Computed values

polar orthorhombic (Pca21) Hf0.5Zr0.5O2 with La on 3.12% of the cation sites and H on 1.56% of the anion sites, stress-free, one quasi-random Zr16Hf15LaO63H cell, lowest unconstrained path found for polarization reversal in 32 formula units | HSE06 on r2SCAN+rVV10 geometries | computed energy gap (at the transition state) 5.53 eV
a (111) superlattice of rock-salt MgO and ZnO, 2 and 1 cation planes in turn, stress-free, space group P-3m1 | GGA-PBEsol (remark: not checked against measurements) | computed energy gap 3.07 eV
zb-GaN:Ca,Sn with Ca on 8.33% and Sn on 8.33% of cation sites, zero pressure, one Ga40Ca4Sn4N48 SQS | HSE06 on r2SCAN+rVV10 geometries (remark: this method missed its lab check) | computed energy gap (counting any defect levels) 2.17 eV
perovskite-structured KTaO3, (111) epilayer, biaxial strain +2%, SG Cm | DD-PBE0 on r2SCAN+rVV10 geometries (remark: not checked against measurements) | computed energy gap 3.75 eV
zb-GaN:Ca,Sn with Ca on 16.7% and Sn on 16.7% of cation sites, zero pressure, one Ga32Ca8Sn8N48 SQS | LDA (remark: the same calculation in HSE06 missed its lab check) | computed energy gap (counting any defect levels) 0.64 eV
antipolar Pbca-HfO2 with 6.25% of the host cations replaced by gadolinium and 1.56% of the oxygen sites left vacant to compensate, on a (001) polar-phase template at 0% epitaxial strain, in its own energetically favored orientation, one Hf30Gd2O63 quasirandom configuration | HSE06 on r2SCAN+rVV10 geometries (remark: not checked against measurements; 4f levels left out) | computed energy gap (counting any defect levels) 5.62 eV
ZrO2 in the monoclinic P21/c phase with cation-site fractions of 6.25% La and 6.25% Sc and a compensating O-site vacancy fraction of 3.12%, zero pressure, one Zr28La2Sc2O62 SQS | HSE06 on r2SCAN+rVV10 geometries (remark: not checked against measurements) | computed energy gap (counting any defect levels) 5.30 eV
TiO2 with a rutile-type crystal structure, (101) film coherently strained to SnO2, space group P1 | r2SCAN+rVV10 (remark: not checked against measurements) | computed energy gap 2.41 eV
layered hexagonal AlN (layers constrained to be planar) co-doped with 2.08% Si on the cation sublattice and 2.08% C on the anion sublattice, zero pressure, one Al47SiCN47 SQS | HSE06 on r2SCAN+rVV10 geometries (remark: this method missed its lab check) | computed energy gap (counting any defect levels) 4.61 eV
Sn-doped antipolar orthorhombic Pbca HfO2 with 6.25% of the cation sites occupied by Sn, on a (111) polar-phase template at +2% epitaxial strain, in its own energetically favored orientation, one Hf30Sn2O64 quasirandom configuration | HSE06 on r2SCAN+rVV10 geometries (remark: not checked against measurements) | computed energy gap (counting any defect levels) 5.39 eV
antipolar Pbca-ZrO2 with 3.12% of the host cations replaced by zinc and 1.56% of the oxygen sites left vacant to compensate, on a (001) polar-phase template at 0% epitaxial strain, in its own energetically favored orientation, one Zr31ZnO63 quasirandom configuration | HSE06 on r2SCAN+rVV10 geometries (remark: not checked against measurements) | computed energy gap (counting any defect levels) 5.11 eV
perovskite SrZrO3 with 2 substitutional In_Zr and 1 V_O in 8 formula units, min-energy config. found, stress = 0, SG Pm | HSE06 on r2SCAN+rVV10 geometries (remark: not checked against measurements) | computed energy gap 3.81 eV